DFT results

Calculations on CsNa2H3 (Immm) with LMBJ yield a hole mass (harmonic mean over directions) of 1.944 m_e.